We ran GGA-PBEsol on Sc2O2S (Immm, no. 71) and found that its bulk modulus B is 122 GPa. When Cd3Zn2Se2Te3 (Imm2, no. 44) (ε_biax = +1% in the (010) plane) is calculated with PET-OMat-S (machine-learned potential), the atomic volume is 31.2 A^3/atom. When CoAsS4 (C2/m, no. 12) is calculated with r2SCAN+rVV10, the atomic volume is 18.1 A^3/atom. When InB3Sb2As2 (Amm2, no. 38) is calculated with HSE, the atomic volume is 19.2 A^3/atom. We ran PET-OMat-S (machine-learned potential) on HfW4VN6 (P3m1, no. 156) (remark: not the ground state; without LO-TO splitting) and found that its top zone-centre optical mode is 608 1/cm. When HfTa2C3 (P-3m1) is calculated with HSE, the formation energy per atom is -0.63 eV/atom. When CGe7 (P3m1, no. 156) is calculated with r²SCAN, the formation energy per atom is 0.34 eV/atom. We ran rigid-ion Morse (force field) on ilmenite NiTiO3 (-1.5% axial strain along [0001] at fixed cross-section) (remark: not the ground state) and found that its min. optical phonon freq. at Γ (imag. as negative) is 172.3 1/cm.